Simulation summary

1. gas-phase reaction WF4 → WF3 + F: a collision-limit estimate on r²SCAN-D4//PBE0-D3(BJ) (remark: not checked against measurements) log10 k∞ (s⁻¹), upper bound, 200 °C -40.3, log10 k∞ (s⁻¹), upper bound, 300 °C -30.2, log10 k∞ (s⁻¹), upper bound, 400 °C -23.1
2. amorphous In2O3, O atom (bonded to 3 In; 3.97 Å from the defect) at interstitial H (charge -1; as H on metal; nearest metals In at 1.9 Å, In at 1.9 Å, In at 2.6 Å, In at 2.6 Å and In at 3.8 Å): HSE06 on r²SCAN geometries (remark: such values missed their lab check; a learned potential made the glass; usually not the lowest form at this charge) ¹⁷O quadrupole coupling C_Q (eQV_zz/h) 5.50 MHz
3. monoclinic gallium sesquioxide, Nb incorporated on the Ga sublattice, in its lowest form at each charge: DFT-r2SCAN (remark: not checked against measurements) (2+/+) defect level above the top of the valence band 2.34 eV, pressure coefficient of the (+2/+1) transition level relative to the valence band maximum 4 meV/GPa, ∂(E_CBM − ε(+2/+1))/∂P 41 meV/GPa
4. gaseous HfCpH2, name: (cyclopentadienyl)dihydridohafnium: ωB97M-V//ωB97X-D3(BJ) (remark: not checked against measurements) VIE 6.61 eV, adiabatic IE 6.32 eV, electron affinity (vertical) 0.23 eV
5. zinc-blende GeSi, Al incorporated on the Ge sublattice, ordered model, charge -1: DFT-r2SCAN shortest Al–Si distance around Al (×4) 2.42 angstrom, force constant k of the Al–Si stretch (4 nearest Si atoms) 7.5 eV/Å²
6. amorphous Ni50Zr50 with one added Au atom, relaxed from the largest voids, mean over sites: PBEsol on r²SCAN geometries (remark: not checked against measurements; a learned potential made the glass) solution energy with respect to elemental bulk Au -0.60 eV
7. free-standing (101) slab of polar orthorhombic (Pca21) ZrO2 with 8 cation layers, polar axis c, with 2 H2O taken up on each face and 1 × (H⁺ taken off on the positive face and H⁺ added on the negative face) per 37 Å² cell: r²SCAN+rVV10 (remark: not checked against measurements) (d_7,8 − d_bulk)/d_bulk for cation planes numbered from the +P face -2.4 %
8. reaction Ir(C2H4)2(Cp)* → Ir(C2H4)2* + (Cp)* on Ir(111): harmonic transition-state theory on RPBE//rev-vdW-DF2 (remark: the path may rise further; only an estimate, as no saddle converged) log10 of the reverse rate constant in s⁻¹ at 300 °C, per site at unit coverages -8.6, log10 of the reaction probability per incident gas molecule at 300 °C -14.2
9. *CHNH2 → *CNH2 + *H on theta-CuAl2(001) (Al-terminated): harmonic transition-state theory on optB88-vdW//rev-vdW-DF2 (remark: the same calculation in rev-vdW-DF2 missed its lab check on barriers) log10(k1/s⁻¹), forward step, T = 200 °C -2.4, log10(k1/s⁻¹), forward step, T = 300 °C 0.5, log10(k1/s⁻¹), forward step, T = 400 °C 2.6, log10 of the reverse rate constant in s⁻¹ at 300 °C, per site at unit coverages 9.5
10. gas-phase formation of Zr(SiH3)F3 and HF from ZrF4 and SiH4 by silylation: CCSD(T)//ωB97X-D3(BJ) (remark: not checked against measurements; the saddle lies below the separated products; its basis overbinds saddles with such heavy atoms, so the barrier is probably too low) enthalpic barrier at 298 K from infinitely separated reactants along the singlet reaction path 204.3 kJ/mol
11. SiCl2-adsorbed hydroxylated anatase TiO2 (001) surface, 4.7 terminal OH groups/nm², coverage 0.78 per nm², intact: r²SCAN+rVV10 (remark: the gap nearly closes, so it's sensitive to the cell and method; the real surface's reconstruction is left out; a bond of the surface opens) shortest Si-O bond length between adsorbate and surface 1.63 angstrom, largest Δd(Si-Cl) on adsorption -0.049 angstrom
12. In-Ga-O in the amorphous phase (In:Ga at. ratio 1:1), Ga atom (bonded to 6 O at 1.93 to 2.08 Å), defect-free, quenched sample 1: DFT-r2SCAN (remark: such values missed their lab check; a learned potential made the glass) nuclear quadrupole coupling constant C_Q of ⁷¹Ga -13.9 MHz, ηQ 0.81
13. Cl-covered Si(001)-2×1, reaction PH3(g) + Cl* → PH2* + HCl(g) (exchange with a surface group; the two bonds swap partners) at a surface Si atom, 2.36 nm² cell: transition-state theory on HSE06-D3(BJ)//r²SCAN+rVV10 (remark: not checked against measurements) common logarithm of the barrier-crossing frequency per free site, in s⁻¹, from the gas at 1 Torr and 400 °C -3.2, common logarithm of the barrier-crossing frequency per free site, in s⁻¹, from the gas at 1 Torr and 600 °C -1.9, common logarithm of the barrier-crossing frequency per free site, in s⁻¹, from the gas at 1 Torr and 800 °C -1.0, common logarithm of the barrier-crossing frequency per free site, in s⁻¹, from the gas at 1 Torr and 1000 °C -0.4
14. elementary step MoO(OH)Br2* → MoO2Br2* + H* on β-Mo2N(001) (Mo/N termination): rev-vdW-DF2 (remark: this method missed its lab check) forward activation barrier from the adsorbed reactant 0.91 eV
15. amorphous SiO2 with 4.1 OH per nm², band of the O-H stretch of hydrogen-bonded OH bonded to Si (the 3rd highest in wavenumber of 3 such; one mode per cell) at the reacting site before the step O-H* + O-Hf(C5H5)(NMe2)2* → (O)2Hf(C5H5)(NMe2)* + HNMe2 (earlier: HfCp(NMe2)3 binds at O-H and loses NMe2 as HNMe2), 1.5 nm² cell: DFT-PBEsol (remark: such values missed their lab check in r2SCAN+rVV10; one small patch, and a learned potential made the glass) harmonic frequency 2714 cm⁻¹
16. amorphous InGaZnO4 bearing 6.9 OH groups per square nanometer, Cl atom (in AlClHO; bonded to Al) of the adsorbed product of the step O-AlMeCl* + H2O → O-AlCl(OH)* + CH4 (earlier: AlMe2Cl monomer binds at O-H and loses Me as CH4), coverage 0.86 per nm²: r²SCAN ΔSCF on r²SCAN+rVV10 geometries (remark: not checked against measurements; one small patch, and a learned potential made the glass; the surface is metastable, as it has a lower form; the product may have lower forms) core-level Cl 2p3/2 binding-energy shift (relative to Cl bonded to Al in gaseous AlMe2Cl) -1.19 eV, initial-state part of the Cl 2p3/2 shift (relative to Cl bonded to Al in gaseous AlMe2Cl) -0.41 eV, final-state (screening) part of the Cl 2p3/2 shift (relative to Cl bonded to Al in gaseous AlMe2Cl) -0.78 eV
17. gaseous AlCl3(PH3), name: trichloro(phosphine)aluminium: ωB97X-D3(BJ) Al Hirshfeld charge 0.35 e, q_Hirshfeld per Cl atom -0.23 e, net charge on coordinated phosphine from Hirshfeld population analysis 0.34 e
18. Al3Sc (L12, Cu3Au structure type), Σ5 (210)[001] symmetric tilt GB, Sc on Al site, substituting on the most open Al site, one antisite atom per 1.12 nm²: DFT-r2SCAN (remark: not checked against measurements) ΔE_seg from a substitutional site in bulk Al3Sc (negative = attractive) -0.32 eV
19. product complex for the gas-phase protonolysis reaction Co(CH2CHCH2)(CO)3 + HCl → CoCl(CO)3 + CH3CHCH2, singlet: ωB97M-V//ωB97X-D3(BJ) (remark: not checked against measurements) ΔH_298 with respect to the isolated reactants -75.4 kJ/mol
20. a-Si3N4, reaction Si-N + HF → Si-F + H-N of one molecule with one Si-N bond, lowest found in a search over such bonds: r²SCAN on r²SCAN+rVV10 geometries (remark: the same calculation in r2SCAN+rVV10 missed its lab check on reaction energies; a learned potential made the glass; the attacked bond doesn't fully break) reaction energy relative to the gas-phase molecule and the pristine glass (negative = exothermic) -1.86 eV
21. isolated neutral O–Rb atom pair, lowest electronic state found, spin-unrestricted: scalar-relativistic r²SCAN ⟨S²⟩ at 0.45 Å 0.76, ⟨S²⟩ at 0.5 Å 0.75, ⟨S²⟩ at 0.6 Å 0.75, ⟨S²⟩ at 0.7 Å 0.75, ⟨S²⟩ at 0.8 Å 0.75, ⟨S²⟩ at 0.9 Å 0.75
22. aqueous cleavage of the Si-Si bond of SiH3-SiH3 (a cluster model of silicon) by F⁻ with NH4⁺, 3 further explicit waters, etchant at 1 mol/L, its parts already together, associative path: PBE0-D3(BJ)/SMD//B3LYP-D4 (remark: this method missed its lab check; no saddle was found, so a constrained structure stands in for it) ΔG_TS2 (Si-Si breaking, T = 25 °C, relative to the free reactants) 95.9 kJ/mol, ΔG(TS3, Si–O formation) vs. separated reactants at 25 °C 103.1 kJ/mol
23. amorphous HfO2 surface bearing 6.7 OH groups per nm², reaction [C4H9S]* + Ru(tmm)(CO)3 → [C4H9S]Ru(tmm)(CO)2* + CO (Ru(tmm)(CO)3 = tricarbonyl(trimethylenemethane)ruthenium) at a full inhibitor layer of butanethiol (bound by BuSH + OH* → C4H9S* + H2O; 3.3 per nm²), 1.19 nm² cell, gas at 10 Pa: transition-state theory on r²SCAN+rVV10 (remark: not checked against measurements; an unconfirmed saddle; one patch of a glass that a learned potential made; with estimated vibrations) Arrhenius activation energy at 250 °C, relative to the adsorbed state 1.67 eV, log₁₀ of the Arrhenius prefactor for the surface reaction starting from the adsorbed state, in s⁻¹, at 250 °C 13.7, log k (base 10, k in s⁻¹) for the surface reaction from the adsorbed state at 250 °C -2.4, log10 of the reverse rate constant in s⁻¹ at 250 °C 6.1, log10 of the probability of reaction per gas-surface collision at 250 °C -14.3
24. clean (111) surface of copper, reaction Hf(NEtMe)4 → C12H31HfN4* + H* (by C-H scission; Hf(NEtMe)4 = tetrakis(ethylmethylamido)hafnium) at a full inhibitor layer of 3-hexyne (bound by hexyne → C6H9* + ½ H2; 2.7 per nm²), 1.48 nm² cell, gas at 10 Pa: transition-state theory on rev-vdW-DF2//r²SCAN+rVV10 (remark: not checked against measurements; a product has no bond to the surface, and might desorb; an unconfirmed saddle; the inhibitors move aside, over an unknown barrier; with estimated vibrations) log10 of the reverse rate constant in s⁻¹ at 250 °C 11.1
25. In-Ga-Zn oxide (amorphous, 1:4:1 metal atomic ratio), O atom (neighbours Ga at 1.82 Å (which has 4 O), Zn at 1.90 Å (4 O), Ga at 1.92 Å (3 O); 3.29 Å from the defect) at an O vacancy holding one H (charge -1; as H on metal; the missing O was bonded to 1 In and 2 Ga; nearest metals Ga at 1.7 Å, In at 1.8 Å, Ga at 2.3 Å, Ga at 3.2 Å and Ga at 3.3 Å): LAK ΔSCF on r²SCAN geometries (remark: not checked against measurements; a learned potential made the glass; metals trap two of the electrons, and in HSE06 such forms are almost never as stable as charge +1; without the cell's charged background, about 0.2 eV higher per unit of positive charge) XPS chemical shift ΔEb of the O 1s level relative to its mean in the defect-free film -0.66 eV
26. bare α-Al2O3(0001), Cl atom (bonded to Si, and to Al of the surface) of intact adsorbed SiCl4, coverage 0.73 per nm²: PBEsol ΔSCF on r²SCAN+rVV10 geometries (remark: its lab check passed, but had no case like this; at best metastable, as a reacted form is lower) Cl 2p3/2 XPS binding energy referred to the vacuum level of the surface before adsorption and calibrated to a single measured peak 206.68 eV
27. wurtzite gallium mononitride, interstitial W atom, net spin 0 μB at charge +4 and 1 μB at charge +3, in a metastable form at charge +4: DFT-r2SCAN (remark: such values missed their lab check) Franck–Condon relaxation energy in charge state +4 after a vertical transition from charge state +3 0.60 eV, S (q = +4, from the q = +3 geometry) 20, effective phonon energy ħΩ in charge state +4, along the +4/+3 configuration coordinate 25 meV, Franck–Condon relaxation energy in charge state +3 after a vertical transition from charge state +4 0.61 eV, S (q = +3, from the q = +4 geometry) 22, effective phonon energy ħΩ in charge state +3, along the +4/+3 configuration coordinate 22 meV
28. In in I4/mmm, body-centred tetragonal structure, in tension along [001], other stresses relaxed: DFT-PBEsol (remark: in r2SCAN the structure is unstable, or nearly so, even before it's strained) tensile Cauchy stress σ at a strain of 45% 5.59 GPa, tensile Cauchy stress σ at a strain of 47.5% 5.51 GPa
29. TiN(111) with a full monolayer of O at the next-layer N lattice sites and 1/3 ML H bonded to O, reaction O-H* + AlMe3 → O-AlMe2* + CH4 (AlMe3 = trimethylaluminium), 0.93 nm² cell: optB88-vdW//r²SCAN+rVV10 (remark: not checked against measurements) reaction energy with the products still adsorbed, referenced to the separated reactants -2.31 eV, reaction energy from the separated reactants to the separated products -2.06 eV, overall reaction energy, separated reactants to separated products (annealed surface) -2.44 eV, reaction energy for desorption of the gaseous product 0.24 eV
30. Ni(CH3N(CH2)CH2CH2N(CH3)CH3)/NiAl(110) (Al/Ni termination): rev-vdW-DF2 total net Bader charge summed over the adsorbate atoms -0.70 e, work function shift on adsorption at 1 adsorbate per 0.94 nm² -1.77 eV, highest adsorbate normal-mode frequency (harmonic approximation) 3031 cm⁻¹
31. cubic gallium monoarsenide, B incorporated on the As sublattice, charge 0, atom: As with 4 Ga at 2.40 to 2.49 Å, 4.4 Å from the defect: r²SCAN ΔSCF (remark: such values missed their lab check; one k-point can split like atoms by about 0.3 eV) EB(As 3d) − EB(As 3d, perfect crystal) 0.20 eV, initial-state term of ΔEB(As 3d) (defective minus perfect crystal) 0.23 eV, screening contribution to the As 3d binding-energy shift with respect to the pristine crystal -0.03 eV
32. gaseous Ta(OMe), name: methoxotantalum: CCSD(T)//ωB97X-D3(BJ) (remark: not checked against measurements) vertical detachment energy (VDE) of the anion 0.44 eV